Computed values

PET-MAD-S 1.6 (machine-learned potential) run on Al3In2As5 in Imm2 finished: bulk modulus = 63 GPa
r2SCAN+rVV10 run on AgCoP in F-43m finished: volume = 15.0 Å³ per atom